We ran r2SCAN+D3(BJ) on Al₃CuTi₂(10-10) surface [P6₃/mmc] (film thickness 8.9 Å) and found that its average DOS within approximately ±0.2 eV of the Fermi level is 0.622 states/eV per atom, its spin polarisation in the vicinity of the Fermi level is -14.72 % and its maximum local spin moment is 0.892 Bohr magnetons.

When BaBiLiSSe2 [Cmcm] is calculated with r²SCAN, the electron effective mass m* is 0.30 m₀.